DFT results

* gallium arsenide GaAs, Ga antisite on the As site next to substitutional N on the As site, charge 0, spin 1, about Cs symmetry, nucleus: As with 4 Ga at 2.45 to 2.47 Å, 4.02 Å from the atom with the most spin, mean of 2 alike, the higher in isotropic coupling's size of 2 such: r2SCAN on HSE06 geometries (remark: the ground state is unsure; the isotropic part lacks core polarization; in a test radical the isotropic part was over 25% off the all-electron value) ⁷⁵As isotropic hfcc 27.3 MHz, axial component T of the As-75 hyperfine tensor (A∥ = a_iso + 2T) 9.26 MHz